Simulation summary

Calculations on a neutral Te vacancy in CdZn2STe2 (I-4m2) (30-atom cell) with evGW@r2SCAN yield a computed width of the largest electronic gap close to E_F of 2.439 eV and a computed HOMO-LUMO gap of 2.439 eV.
Calculations on F_O (site 2 of 3) in Ge1 O8 S2 (C2/m, no. 12) (1/24 substitution) with rVV10 yield a substitution energy of 0.22 eV.
With r2SCAN+SOC, we obtain for Al_Zn (site 2 of 3) in Ca1 Sc2 Zn9 (C2/m, no. 12) (1/27 substitution) (remark: doubtful: it includes the strain energy of another functional's geometry) a substitution energy of 0.00 eV.
With DFT (r2SCAN), we obtain for the (0001) surface of Mg4Pt3 (R-3m) (14.1 Å film) an average distance from each atom to its closest neighbor of 2.666 Å, a slab thickness between the outermost nuclei of 12.40 Å and a minimum atomic pair distance r_min of 2.660 Å.
Calculations on a (110) slab of Al2 Fe1 Mn1 (approx. thickness 8 Å, Ru instead of the outermost Fe) with DFT (PBEsol) yield an average distance from each atom to its closest neighbor of 2.510 Å, a thickness between the outermost atoms of 6.737 Å and a substituent–host NN distance in the slab of 2.517 Å.
Calculations on HfTiN2 (P-3m1) with DFT (r2SCAN) yield a near-Fermi-level density of states (DOS, window half-width ≈ 0.4 eV) of 0.352 states/eV per atom.
With SevenNet-0 (machine-learned potential), we obtain for Ba1 Ca1 Cu1 Pt3 (R3m, no. 160) a Debye temperature from elastic constants of 199.6 K.
Calculations on P_Se (site 5 of 7) in S1 Se7 Sn2 V2 (Cm, no. 8) (dopant: P, 14.3%) with r2SCAN+D3(BJ) yield a near-Fermi-level density of states (DOS, window half-width ≈ 0.4 eV) of 0.488 states/eV per atom, a degree of spin polarisation around E_F of 42.19 %, a net μ_spin per cell of 2.499 Bohr magnetons and a largest atomic spin magnetic moment of 1.659 Bohr magnetons.
With SG4, we obtain for Ba2 O6 Ta1 Zr1 (Fm3̄m, no. 225) a near-Fermi-level density of states (DOS, window half-width ≈ 0.4 eV) of 0.188 states/eV per atom, a shear modulus (VRH average) of 92.06 GPa, a modulus of elasticity (Hill average) of 235.3 GPa, an elastic tensor component C11 of 350.9 GPa, an elastic tensor component C12 of 89.37 GPa and an elastic tensor component C44 of 72.56 GPa.
With DFT (r2SCAN), we obtain for Al6 C1 N5 Ti12 (P3̄1m, no. 162) a formation energy of -1.23 eV atom⁻¹.
With PBEsol+DMFT, we obtain for a (001)-oriented surface of Fe4 Ni1 Pd4 (I4/mmm, no. 139) (t_film = 3.6 Å) a computed electronic band gap of 0.00 eV.
Calculations on P_Ga (q = 0) (site 1 of 5) in Al1 Ga5 P3 Sb3 (Pmm2, no. 25) (24-atom supercell, elemental reference states) with MACE-MPA-0 (machine-learned potential) yield a formation energy of 1.16 eV.
Calculations on Cl_Br in a sheet of Br2 La1 (1/24 substitution) with SevenNet-0 (machine-learned potential) yield a substitution energy of -0.37 eV.
With hybrid DFT (HSE06), we obtain for a sheet of ScGeBiTe4 (R3m) (1 layer) a computed electronic band gap of 1.28 eV.
With hybrid DFT (HSE06), we obtain for Ga_Al in Al1 Cd1 Sb1 Se1 (R3m, no. 160) (dopant: Ga, 6.25%) an a-axis lattice constant of 4.351 Å, a c lattice constant of 21.25 Å, a mean distance between the dopant and its 4 nearest neighbours of 2.604 Å and a relative change in volume per atom of -0.015 %.
With HSE03, we obtain for Se_Na (q = 0) in Ba1 Na2 Se4 Si1 (I4̄2m, no. 121) (32-atom simulation cell) a computed width of the largest electronic gap close to E_F of 1.083 eV, a computed HOMO-LUMO gap of 0.000 eV, a net μ_spin per cell of 1 Bohr magnetons and a largest atomic spin magnetic moment of 0.540 Bohr magnetons.
Calculations on a (112̄0) slab of K1 Te2 Zr1 (slab thickness of about 8 Å, indexed in the ordered cell, K atoms nearest the surface replaced with Na) with DFT (r2SCAN) yield an E_vac − E_F of 3.90 eV.
With DFT (r2SCAN), we obtain for the (101) surface of Hf4NiSn (P4/mcc) (8.4 Å film) a computed electronic band gap of 0.00 eV.
With DFT (r2SCAN), we obtain for Cu2 Sb1 Ti1 (P4/mmm, no. 123) a near-Fermi-level density of states (DOS, window half-width ≈ 0.4 eV) of 0.454 states/eV per atom.
With DFT (r2SCAN), we obtain for Va_Y (q = 0) (site 1 of 2) in Ag1 Na1 Se4 Y2 (P2/m, no. 10) (32-atom simulation cell) a mean outward NN displacement Δr around the defect of 0.281 Å and a greatest distance moved by any host atom of 0.313 Å.
With DFT (r2SCAN), we obtain for Va_O (q = 0) (site 1 of 4) in Ca1 Nb1 O7 Si2 (C2, no. 5) (33-atom simulation cell) a near-Fermi-level density of states (DOS, window half-width ≈ 0.4 eV) of 0.551 states/eV per atom.
Calculations on Co_Sc (q = 0) in Co4 Sc1 Zn1 (F4̄3m, no. 216) (24-atom simulation cell) with DFT (r2SCAN) yield a mean outward NN displacement Δr around the defect of -0.056 Å and a greatest distance moved by any host atom of 0.075 Å.
Calculations on Ti3Ir2Sn3 (P-62m) with DFT (PBEsol) yield a near-Fermi-level density of states (DOS, window half-width ≈ 0.4 eV) of 0.726 states/eV per atom.
With r2SCAN+SOC, we obtain for Pt_Al (q = 0) in Al1 O4 Pt1 (I4₁md, no. 109) (24-atom simulation cell) (remark: doubtful: the average over energy may be far from the value at the Fermi level itself, and can even change the other way) a near-Fermi-level density of states (DOS, window half-width ≈ 0.4 eV) of 0.380 states/eV per atom.